Crystal  System  Theory  Remark  Result
low-density amorphous InGaZnO4 (4.75 g/cm³)  In atom (neighbours O at 2.06, 2.11, 2.11, 2.20 and 2.23 Å; nearest metal Ga at 3.02 Å; 2.31 Å from the defect) at an O vacancy (charge +1; the missing O was bonded to 2 In and 1 Ga; nearest metals Ga at 1.7 Å, In at 2.3 Å, In at 2.3 Å, Ga at 3.3 Å and Zn at 3.3 Å)  LAK on r2SCAN geometries  a learned potential made the glass; this form is never the stable one in HSE06  l = 0 component of the spin population in the atom's PAW augmentation sphere 0.007 electrons; p-orbital spin population in the atom's PAW sphere 0.000 electrons; on-site d spin population (PAW sphere) 0.001 electrons
amorphous In-Ga-Zn oxide (In:Ga:Zn = 10:1:1)  Ga atom (neighbours O at 1.81, 1.85, 1.85 and 1.92 Å; nearest metal Zn at 2.75 Å; 3.08 Å from the defect) at interstitial H (charge 0; as H on metal; nearest metals Zn at 1.8 Å, In at 2.4 Å, Ga at 2.7 Å, In at 3.0 Å and Ga at 3.1 Å)  HSE06 on r2SCAN geometries  a learned potential made the glass; this form is never the stable one in HSE06  l = 0 component of the spin population in the atom's PAW augmentation sphere -0.002 electrons; p-orbital spin population in the atom's PAW sphere -0.002 electrons; on-site d spin population (PAW sphere) 0.001 electrons
amorphous In-Ga-Zn oxide (In:Ga:Zn = 1:3:2)  Ga atom (neighbours O at 1.86, 1.86 and 1.87 Å; H at 1.60 Å; nearest metal Zn at 2.84 Å; 1.6 Å from the defect) at an O vacancy holding two H (charge +1; as one H on metal and a hydroxyl; the missing O was bonded to 2 Ga and 2 Zn; nearest metals Zn at 1.7 Å, Ga at 1.9 Å, Ga at 2.3 Å, Zn at 2.5 Å and Ga at 3.4 Å)  HSE06 on r2SCAN geometries  a learned potential made the glass; it may ionize in a larger cell; this form is never the stable one in HSE06  l = 0 component of the spin population in the atom's PAW augmentation sphere 0.025 electrons; p-orbital spin population in the atom's PAW sphere 0.026 electrons; on-site d spin population (PAW sphere) 0.004 electrons
amorphous Ga-Zn oxide (Ga:Zn = 1:2)  O atom (neighbours Ga at 1.93 Å (which has 3 O), Zn at 1.99 Å (4 O), Zn at 2.00 Å (4 O), Zn at 2.08 Å (3 O); 2.46 Å from the defect) at an O vacancy holding one H (charge 0; as H on metal; the missing O was bonded to 1 Ga and 3 Zn; nearest metals Zn at 1.7 Å, Zn at 1.9 Å, Zn at 2.3 Å, Ga at 2.7 Å and Zn at 3.3 Å)  r2SCAN meta-GGA  a learned potential made the glass; this form is never the stable one in HSE06  l = 0 component of the spin population in the atom's PAW augmentation sphere 0.008 electrons; p-orbital spin population in the atom's PAW sphere 0.055 electrons
a-InGaZnO (In:Ga:Zn = 5:1:3)  O atom (neighbours Ga at 1.85 Å (which has 5 O), In at 2.12 Å (5 O), In at 2.12 Å (4 O); 3.27 Å from the defect) at an O vacancy (charge +1; the missing O was bonded to 3 In and 1 Zn; nearest metals In at 1.9 Å, In at 2.1 Å, In at 2.7 Å, Zn at 2.7 Å and In at 3.6 Å)  LAK on r2SCAN geometries  a learned potential made the glass; it may ionize in a larger cell; this form is never the stable one in HSE06  l = 0 component of the spin population in the atom's PAW augmentation sphere 0.004 electrons; p-orbital spin population in the atom's PAW sphere 0.053 electrons
amorphous In-Ga-O with In:Ga = 3:1  In atom (neighbours O at 2.10, 2.14, 2.16, 2.20, 2.38 and 2.47 Å; nearest metal In at 3.17 Å; 4.55 Å from the defect) at an O vacancy (charge +1; the missing O was bonded to 1 In and 2 Ga; nearest metals Ga at 1.7 Å, In at 2.1 Å, Ga at 2.4 Å, Ga at 2.7 Å and Ga at 3.5 Å)  LAK on r2SCAN geometries  a learned potential made the glass; this form is never the stable one in HSE06  l = 0 component of the spin population in the atom's PAW augmentation sphere 0.002 electrons; p-orbital spin population in the atom's PAW sphere 0.001 electrons; on-site d spin population (PAW sphere) 0.001 electrons
amorphous Ga2O3  H atom (nearest O at 0.979 and 2.42 Å; its O has Ga at 2.11 Å (which has 5 O), Ga at 2.13 Å (5 O), Ga at 2.24 Å (6 O)) at interstitial H (charge 0; as a hydroxyl; nearest metals Ga at 2.2 Å, Ga at 2.6 Å, Ga at 2.7 Å, Ga at 2.7 Å and Ga at 2.7 Å)  LAK on r2SCAN geometries  a learned potential made the glass; this form is never the stable one in HSE06  l = 0 component of the spin population in the atom's PAW augmentation sphere -0.006 electrons
amorphous In-Ga-Zn oxide (In:Ga:Zn = 1:1:4)  H atom (neighbours Zn at 1.77 Å (which has 4 O), Zn at 2.02 Å (4 O), In at 2.41 Å (5 O); nearest O at 2.36 and 2.50 Å) at interstitial H (charge 0; as H on metal; nearest metals Zn at 1.8 Å, Zn at 2.0 Å, In at 2.4 Å, Zn at 2.6 Å and In at 3.0 Å)  HSE06 on r2SCAN geometries  a learned potential made the glass; the structure isn't a minimum in HSE06; this form is never the stable one in HSE06  l = 0 component of the spin population in the atom's PAW augmentation sphere 0.185 electrons
a-InGaZnO (In:Ga:Zn = 3:1:1)  In atom (neighbours O at 2.20, 2.22, 2.26, 2.28, 2.29, 2.30 and 2.50 Å; nearest metal In at 3.10 Å; 4.39 Å from the defect) at an O vacancy (charge +1; the missing O was bonded to 3 In; nearest metals In at 2.0 Å, In at 2.1 Å, In at 2.3 Å, In at 3.3 Å and Ga at 3.6 Å)  HSE06 on r2SCAN geometries  a learned potential made the glass; it may ionize in a larger cell; this form is never the stable one in HSE06  l = 0 component of the spin population in the atom's PAW augmentation sphere 0.006 electrons; p-orbital spin population in the atom's PAW sphere 0.001 electrons; on-site d spin population (PAW sphere) 0.000 electrons
a-InGaZnO (In:Ga:Zn = 1:1:2)  In atom (neighbours O at 2.02, 2.03, 2.09 and 2.13 Å; nearest metal Zn at 3.19 Å; 5.48 Å from the defect) at an O vacancy holding one H (charge 0; as H on metal; the missing O was bonded to 1 Ga and 3 Zn; nearest metals Zn at 1.8 Å, Ga at 1.8 Å, Zn at 2.9 Å, Zn at 3.4 Å and Zn at 3.4 Å)  LAK on r2SCAN geometries  a learned potential made the glass; this form is never the stable one in HSE06  l = 0 component of the spin population in the atom's PAW augmentation sphere 0.001 electrons; p-orbital spin population in the atom's PAW sphere 0.001 electrons; on-site d spin population (PAW sphere) 0.000 electrons
a-InGaZnO (In:Ga:Zn = 1:3:6)  H atom (neighbours Zn at 1.70 Å (which has 4 O), In at 2.30 Å (4 O); nearest O at 2.31 and 2.46 Å) at interstitial H (charge 0; as H on metal; nearest metals Zn at 1.7 Å, In at 2.3 Å, Zn at 2.5 Å, Ga at 2.6 Å and Ga at 3.2 Å)  r2SCAN meta-GGA  a learned potential made the glass; the structure isn't a minimum in HSE06; this form is never the stable one in HSE06  l = 0 component of the spin population in the atom's PAW augmentation sphere 0.209 electrons
amorphous In-Ga-Zn oxide (In:Ga:Zn = 1:4:1)  Zn atom (neighbours O at 1.95, 2.01, 2.05 and 2.26 Å; nearest metal Ga at 2.81 Å; 1.78 Å from the defect) at an O vacancy (charge +1; the missing O was bonded to 2 Ga and 1 Zn; nearest metals Zn at 1.8 Å, Ga at 1.8 Å, Ga at 2.3 Å, Zn at 3.5 Å and In at 3.6 Å)  HSE06 on r2SCAN geometries  a learned potential made the glass; this form is never the stable one in HSE06  l = 0 component of the spin population in the atom's PAW augmentation sphere 0.037 electrons; p-orbital spin population in the atom's PAW sphere 0.045 electrons; on-site d spin population (PAW sphere) 0.015 electrons
a-InGaZnO (In:Ga:Zn = 4:1:1)  Zn atom (neighbours O at 1.91, 1.94, 2.05 and 2.08 Å; H at 1.99 Å; nearest metal In at 2.99 Å; 1.99 Å from the defect) at interstitial H (charge 0; as H on metal; nearest metals Zn at 2.0 Å, In at 2.2 Å, Zn at 2.6 Å, In at 2.8 Å and In at 3.1 Å)  LAK on r2SCAN geometries  a learned potential made the glass; the structure isn't a minimum in HSE06; this form is never the stable one in HSE06  l = 0 component of the spin population in the atom's PAW augmentation sphere -0.011 electrons; p-orbital spin population in the atom's PAW sphere -0.008 electrons; on-site d spin population (PAW sphere) 0.039 electrons
amorphous In-Ga-Zn oxide (In:Ga:Zn = 2:1:3)  O atom (neighbours Ga at 1.83 Å (which has 4 O), Zn at 1.95 Å (4 O), In at 2.10 Å (6 O); H at 2.20 Å; 2.2 Å from the defect) at interstitial H (charge 0; as H on metal; nearest metals Zn at 1.8 Å, Zn at 1.9 Å, Zn at 2.6 Å, Ga at 2.6 Å and Zn at 3.0 Å)  LAK on r2SCAN geometries  a learned potential made the glass; the structure isn't a minimum in HSE06; this form is never the stable one in HSE06  l = 0 component of the spin population in the atom's PAW augmentation sphere 0.004 electrons; p-orbital spin population in the atom's PAW sphere 0.096 electrons
amorphous Ga-Zn oxide (Ga:Zn = 1:5)  Zn atom (neighbours O at 1.99, 2.01, 2.02 and 2.02 Å; H at 1.83 Å; nearest metal Ga at 2.94 Å; 1.83 Å from the defect) at interstitial H (charge 0; as H on metal; nearest metals Zn at 1.7 Å, Zn at 1.8 Å, Zn at 3.0 Å, Zn at 3.1 Å and Zn at 3.3 Å)  r2SCAN meta-GGA  a learned potential made the glass; this form is never the stable one in HSE06  l = 0 component of the spin population in the atom's PAW augmentation sphere -0.009 electrons; p-orbital spin population in the atom's PAW sphere -0.004 electrons; on-site d spin population (PAW sphere) 0.061 electrons
amorphous In-Zn-O with In:Zn = 5:1  H atom (neighbours Zn at 1.72 Å (which has 3 O), In at 2.10 Å (5 O); nearest O at 2.60 and 2.63 Å; H at 1.74 Å) with the most spin in its sphere at an O vacancy holding two H (charge +1; as two H on metals; the missing O was bonded to 4 In and 1 Zn; nearest metals Zn at 1.9 Å, In at 2.4 Å, In at 2.6 Å, In at 2.8 Å and In at 2.8 Å)  HSE06 on r2SCAN geometries  a learned potential made the glass; the structure isn't a minimum in HSE06; this form is never the stable one in HSE06  l = 0 component of the spin population in the atom's PAW augmentation sphere 0.172 electrons